Calculated properties

Task: estimate the r2SCAN+rVV10 result for a shorted capacitor of wurtzite GaN (0001) between Ti(0001) electrodes (8 cation planes thick, hcp Ti strained to fit the film, single domain) (remark: not checked against measurements).
Answer: minimum in-plane principal strain applied to the electrode to match the film (positive for tension) -4.1 % and first principal strain ε<sub>1</sub> of the electrode lattice-matched to the film (tension positive) -4.1 %

Task: estimate the scalar-relativistic MP2 result for the nickel–tellurium neutral-atom pair in isolation (lowest electronic state found, relative to the separate atoms) (remark: not checked against measurements).
Answer: interaction energy at a separation of 1.2 Å 58.68 eV, interaction energy at a separation of 1.3 Å 35.68 eV, interaction energy at a separation of 1.4 Å 21.12 eV and interaction energy at a separation of 1.6 Å 6.181 eV

Q: What does r2SCAN+rVV10 give for Cr single atom + V_Se(top) in free-standing 1T-HfSe<sub>2</sub> monolayer (where it lands from below) (remark: this method missed its lab check)?
A: The height relative to the layer mid-plane (negative below) is -2.20 Å.

Task: estimate the scalar-relativistic r2SCAN result for the gallium–strontium neutral-atom pair in isolation (lowest electronic state found, classical scattering by the repulsive part of the potential, Sr striking Ga at rest, by laboratory energy) (remark: not checked against measurements).
Answer: cross-section for nuclear stopping at an energy of 226 eV 479 eV Å², cross-section for nuclear stopping at an energy of 677 eV 861 eV Å², cross-section for nuclear stopping at an energy of 2257 eV 1570 eV Å² and cross-section for nuclear stopping at an energy of 6770 eV 2480 eV Å²